Simulation summary

Formula; Symmetry; System; Theory; Result
orthorhombic Mn-Co-Al compound Mn2Co3Al; Cmmm, no. 65; (0 1 0) slab; RPBE; adsorption energy of whole N2 in RPBE -0.39 eV
monoclinic scandium vanadium oxide (ScV2O6); Cm, no. 8; -; r²SCAN+U; volume 11.2 Å³/atom